## Mo(100)–1L PbI2 interface
r²SCAN+rVV10 with HSE06 band edges results
remark: the sheet didn't stay whole; this method failed a lab check: a barrier's change between two contacts, against spectra
hole barrier: 1.358 eV

## a-HfO2 with a crystalline Ta3TiN4 metal gate, with 4.5 O/nm² at the interface
r²SCAN with HSE06 band edges results
remark: a learned potential made the glass; doubtful
hole barrier: 3.623 eV

## a-Al2O3 with a Zn metal gate
r²SCAN with HSE06 band edges results
remark: a learned potential made the glass; doubtful
hole barrier: 4.47 eV

## a-Al2O3 with a crystalline Ti3MoC4 metal gate, with 4.5 O/nm² at the interface
r²SCAN with HSE06 band edges results
remark: a learned potential made the glass; doubtful
hole barrier: 4.139 eV

## LuTa on amorphous HfO2
r²SCAN with HSE06 band edges results
remark: a learned potential made the glass; doubtful
hole barrier: 4.515 eV

## a-ZrO2 with a Ta3Al metal gate
r²SCAN with HSE06 band edges results
remark: a learned potential made the glass; doubtful
hole barrier: 4.055 eV

## crystalline Ti3Mo on amorphous Al2O3 with 7 O/nm² between them
r²SCAN with HSE06 band edges results
remark: a learned potential made the glass; doubtful
hole barrier: 4.356 eV

## a-Al2O3 with a crystalline Ru metal gate, with 7 O/nm² at the interface
r²SCAN with HSE06 band edges results
remark: a learned potential made the glass; doubtful
hole barrier: 2.60 eV

## a-Al2O3 with a largely disordered NiTi metal gate, with 2 O/nm² at the interface
r²SCAN with HSE06 band edges results
remark: a learned potential made the glass; doubtful
hole barrier: 4.603 eV

## interface between a-SnSrO3 and GaN
r²SCAN with hybrid band edges results
remark: a learned potential made the glass
hole barrier: 1.005 eV

## interface between a-Zn0.8Zr0.2O1.2 and GaN
r²SCAN with hybrid band edges results
remark: a learned potential made the glass
hole barrier: 0.669 eV

## a-Al2O3 with a largely disordered TlV metal gate, with 2 O/nm² at the interface
r²SCAN with HSE06 band edges results
remark: a learned potential made the glass; doubtful
hole barrier: 4.489 eV

## a-Al2O3 with a crystalline V metal gate, with 7 O/nm² at the interface
r²SCAN with HSE06 band edges results
remark: a learned potential made the glass; doubtful
hole barrier: 4.742 eV

## amorphous La0.9B0.1O1.5 on 4H-SiC
r²SCAN with hybrid band edges results
remark: a learned potential made the glass
hole barrier: 1.993 eV

## interface between a-La0.7Hf0.3O1.41N0.16 and 4H-SiC
r²SCAN with hybrid band edges results
remark: a learned potential made the glass
hole barrier: 0.864 eV

## interface between a-Pr0.7Ta0.3O1.8 and GaN
r²SCAN with hybrid band edges results
remark: a learned potential made the glass; 4f levels left out
hole barrier: 0.615 eV

## amorphous Sc0.6Ti0.4O1.7 on GaN
r²SCAN with hybrid band edges results
remark: a learned potential made the glass
hole barrier: 0.892 eV

## interface between a-Lu0.8B0.2O1.5 and GaN
r²SCAN with hybrid band edges results
remark: a learned potential made the glass
hole barrier: 1.011 eV

## a-ZrO2 with a crystalline RhW metal gate, with 4.5 O/nm² at the interface
r²SCAN with HSE06 band edges results
remark: a learned potential made the glass; doubtful
hole barrier: 3.351 eV

## a-SiO2 with a Ni3Zn metal gate
r²SCAN with HSE06 band edges results
remark: a learned potential made the glass; doubtful
hole barrier: 5.078 eV

## a-Al2O3 with a crystalline Ti3Pt metal gate, with 2 O/nm² at the interface
r²SCAN with HSE06 band edges results
remark: a learned potential made the glass; doubtful
hole barrier: 4.428 eV

## interface between a-B0.6Si0.4O1.7 and GaN
r²SCAN with hybrid band edges results
remark: a learned potential made the glass
hole barrier: 2.654 eV

## interface between a-Sc0.6Zr0.4O1.24N0.31 and GaN
r²SCAN with hybrid band edges results
remark: a learned potential made the glass
hole barrier: 0.005 eV

## crystalline AlRe on amorphous Al2O3
r²SCAN with HSE06 band edges results
remark: a learned potential made the glass; doubtful
hole barrier: 4.213 eV

## a-ZrO2 with a Sr3Mo metal gate
r²SCAN with HSE06 band edges results
remark: a learned potential made the glass; doubtful
hole barrier: 4.312 eV

## W3Rh on amorphous HfSiO4
r²SCAN with HSE06 band edges results
remark: a learned potential made the glass; doubtful
hole barrier: 4.229 eV

## a-Al2O3 with a crystalline ZrN metal gate, with 4.5 O/nm² at the interface
r²SCAN with HSE06 band edges results
remark: a learned potential made the glass; doubtful
hole barrier: 3.807 eV

## interface between a-Si0.8Ga0.2O1.9 and 4H-SiC
r²SCAN with hybrid band edges results
remark: a learned potential made the glass
hole barrier: 3.051 eV

## a-HfO2 with a largely disordered CaNb metal gate
r²SCAN with HSE06 band edges results
remark: a learned potential made the glass; doubtful
hole barrier: 4.615 eV

## crystalline HfTaC2 on amorphous ZrO2 with 2 O/nm² between them
r²SCAN with HSE06 band edges results
remark: a learned potential made the glass; doubtful
hole barrier: 3.199 eV

## interface between a-Ga0.6Lu0.4O1.5 and 4H-SiC
r²SCAN with hybrid band edges results
remark: a learned potential made the glass
hole barrier: 2.205 eV

## a-ZrO2 with a crystalline AgTa metal gate, with 7 O/nm² at the interface
r²SCAN with HSE06 band edges results
remark: a learned potential made the glass; doubtful
hole barrier: 3.729 eV